First-principles data

Y2ScInS6 (R3, No. 146) by r2SCAN shifted to the HSE06 gap => refractive index in the long-wavelength limit 2.50, ion-clamped dielectric constant 6.23, refractive index at 589 nm 2.68, Δn (long-wavelength limit) 0.021, birefringence at 589 nm 0.009, reciprocal dispersive power 9.3